Computed values

## Al2GaInP2Sb2 [P2, monoclinic], (001) plane strained biaxially by +2.4%
GGA-PBEsol results
remark: without LO-TO splitting
highest optical phonon frequency at Γ: 363 cm⁻¹

## InSb3SSe5 [Cm, monoclinic]
r²SCAN+D3(BJ) results
mean atomic volume: 26.4 Å^3/atom

## Bi3Sn4In4Sb [P-43m, cubic]
LDA results
remark: doubtful
density of states within about 0.4 eV of the Fermi energy: 0.462 states/eV per atom

## Au3Ta [P-6m2, hexagonal]
HSE results
density of states within about 0.2 eV of the Fermi energy: 0.332 states/eV per atom
⟨vF⟩: 7.192 10⁵ m/s
energy per atom referenced to the P4/mmm structure: 47.81 meV atom⁻¹

## In3B2As5 [Imm2, orthorhombic]
HSEsol results
computed smallest valence-to-conduction band gap at the same k-point: 0.638 eV
hole effective mass (harmonic mean over directions): 0.112 m₀

## TiTeHI [R3m, rhombohedral]
rVV10 results
computed Eg: 0.82 eV

## ZnHg2CdTe2S2 [Amm2, orthorhombic]
GGA-PBEsol results
speed of sound (shear waves, polycrystal): 1.534 km s⁻¹
ΘD (elastic): 169.5 K

## ScGe2 [Cmcm, orthorhombic]
PET-OMAD-S (machine-learned potential) results
lowest zone-centre optic mode frequency (negative when imaginary): 79.98 cm⁻¹